## Ba₂Pd₄PSi₃ in P4mm, #99
PBE results
average volume per atom: 20.2 Å^3/atom

## InCrO₃ in R3c, #161
PBE results
average volume per atom: 11.3 Å^3/atom

## ZnSn₃O₄ in I4mm, #107, uniaxially strained by -2% along [001]
PBE+D3(BJ) results
average volume per atom: 16.8 Å^3/atom

## MgAg₂ in C2/c, #15
PET-OMAD-S (machine-learned potential) results
average volume per atom: 17.2 Å^3/atom